First-principles data

## amorphous Ga$_2$O$_3$ (a-Ga$_2$O$_3$), O atom (neighbours Ga at 1.81 Å (which has 4 O), Ga at 1.87 Å (5 O), Ga at 2.01 Å (5 O); 2.74 Å from the defect) at an O vacancy holding one H (charge 0; as H on metal; the missing O was bonded to 2 Ga; nearest metals Ga at 1.2 Å, Ga at 2.2 Å, Ga at 3.2 Å, Ga at 3.5 Å and Ga at 3.5 Å)
HSE06 on r²SCAN geometries results
remark: not checked against measurements; a learned potential made the glass; this form is never the stable one in HSE06
¹⁷O a$_{iso}$: -30.2 MHz
¹⁷O hyperfine tensor eigenvalue closest to zero: -24.5 MHz
¹⁷O hyperfine coupling A$_{yy}$ (intermediate-magnitude principal value): -25.0 MHz
largest-magnitude principal value of the ¹⁷O hyperfine tensor: -41.1 MHz